Computed values

Crystal & Symmetry & System & Method & Remark & Result \\
\hline
CoAl & Pm-3m & B migration by the interstitial mechanism & PBEsol on rescaled r2SCAN geometries & not checked against measurements; run without spin, though r2SCAN would give the crystal moments & migration energy for three-dimensional diffusion excluding zero-point energy 0.61 eV; 3D diffusion barrier with r2SCAN zero-point correction 0.57 eV \\
gas-phase reaction ZnMe(OSiH3) → ZnMe + OSiH3 & - & - & PBE0-D3(BJ) & not checked against measurements & ΔH_diss(298 K) of the bond 433.7 kJ mol⁻¹; reaction entropy at 298 K and 1 bar 137 J/(mol K) \\
a 5-atom Cu cluster on Si(100)-(2×1), with one OH and one H on each dimer, and every OH on the same side of the row & - & lowest form found, unreacted with the surface & PBEsol & the same calculation in r2SCAN+rVV10 missed its lab check; an atom lies within the surface; may include a change of the surface itself; includes the cost of raising sunken adatoms to the surface; rests on an intact structure that is metastable against reacting with the surface & E_(N−1) + E_1 − E_N (adsorbed clusters and isolated adatom) 0.49 eV \\
gas-phase dissociative ionization e⁻ + SnH3(NMe2) → SnH2(NMe2)⁺ + H + 2 e⁻ & - & - & r2SCAN-D4//ωB97X-D3(BJ) & not checked against measurements & thermochemical threshold at 0 K 9.54 eV \\